crystal; space group; functional; remark; result
FrCuCl₃; C2/c; r2SCAN+rVV10; -; "largest atomic moment 0.59 μB; magnetisation 0.00 T; lead of parallel spins over the best other order -3 meV per magnetic atom"
LiMnP; P4/nmm; r2SCAN; -; "largest atomic moment 3.83 μB; magnetisation 0.00 T; lead of parallel spins over the best other order -526 meV per magnetic atom"
TlFe(SeO3)2; R3; PBE; -; "largest atomic moment 3.77 μB; magnetisation 0.00 T; lead of parallel spins over the best other order -41 meV per magnetic atom"
MnNi3H; P63/mmc; r2SCAN; -; "largest atomic moment 3.70 μB; magnetisation 1.32 T; size of the spin polarisation at Fermi level 52 %; lead of parallel spins over the best other order 49.7 meV per magnetic atom"
V₂SbS₄Cl₃; P3; r2SCAN; the magnetic order is undecided; "largest atomic moment 0.94 μB; magnetisation 0.09 T; lead of parallel spins over the best other order 0.0 meV per magnetic atom"
MnAlSi; P4/nmm; PBE; -; "largest atomic moment 1.62 μB; magnetisation 0.46 T; size of the spin polarisation at Fermi level 60 %; lead of parallel spins over the best other order 4 meV per magnetic atom"
CsFeSiO₄; P31c; r2SCAN+U; -; "largest atomic moment 3.82 μB; magnetisation 0.00 T; lead of parallel spins over the best other order -12 meV per magnetic atom"
ZrMn₆Sn₂Ge₂As₂; P6/mmm; r2SCAN; -; "largest atomic moment 3.29 μB; magnetisation 0.00 T; size of the spin polarisation at Fermi level 0.0 %; lead of parallel spins over the best other order -28 meV per magnetic atom"